Simulation summary

transition-state theory on r²SCAN+rVV10 predicts that the reaction Ti-O + NH3 → Ti-NH2 + H-O of one molecule with one Ti-O bond in amorphous TiSi2O6 (at one 1.79 Å bond picked as typical, with the attacked Ti bonded to 4 O, and the leaving O to 1 Si and 1 Ti at an angle of 129° to the bond) (remark: not checked against measurements; a learned potential made the glass; other bonds change too; may be several orders of magnitude too high; the search is unsure in glasses with a metal; the attacked bond doesn't fully break; no tunnelling or back reaction) has a log₁₀ k_eff (effective rate per bond in s⁻¹, equilibrium with 1 bar gas, 25 °C) of -21.7. transition-state theory on r²SCAN+rVV10 gives the reaction In-O + NH3 → In-NH2 + H-O of one molecule with one In-O bond in amorphous InGaZnO4 (at one 2.13 Å bond picked as typical, with the attacked In bonded to 5 O, and the leaving O to 1 Ga, 2 Zn and 1 In at angles of 110°, 114° and 116° to the bond) (remark: not checked against measurements; a learned potential made the glass; other bonds change too; may be several orders of magnitude too high; the search is unsure in glasses with a metal; rough, as the saddle's unstable mode wasn't resolved; no tunnelling or back reaction) a log₁₀ k_eff (effective rate per bond in s⁻¹, equilibrium with 1 bar gas, 25 °C) of -28.9.